Computed values

crystal & space group & functional & remark & formation energy [eV/atom] & experiment \\
\hline
ZnMg3Cd2S6 & Cm & WC & - & -1.1 & - \\
CrLi2OF5 & Cm & vdW-DF2 & doubtful: it includes the strain energy of another functional's geometry & -2.8 & - \\
Ag4V3 & P6/mmm & vdW-DF-cx & - & 0.3 & - \\
AgScSe2 & C2/m & r2SCAN meta-GGA & - & -1.3 & - \\
rock-salt HfC & Fm-3m & DFT-LDA & - & -1.1 & formation enthalpy -218.8 kJ/mol \\
Ga2Al2As3Bi & R3m & PET-OMAD-S (machine-learned potential) & - & -0.2 & - \\
Pb3SnO6 & R-3 & RPA@r2SCAN & - & -1.3 & - \\
AlZn2PdLa & Imm2 & OFR2 & doubtful: it includes the strain energy of another functional's geometry & -0.6 & - \\
Au2TlSb & Pm & DFT-LDA & doubtful: it includes the strain energy of another functional's geometry & 0.0 & - \\
Zr2Si3C5 & I-4m2 & MACE-MPA-0 (machine-learned potential) & - & -0.1 & - \\
PbNiCa & P4/nmm & DFT-LDA & - & -0.4 & - \\
NbTa2Hf3C6 & P-3m1 & PET-OMAD-S (machine-learned potential) & - & -0.9 & - \\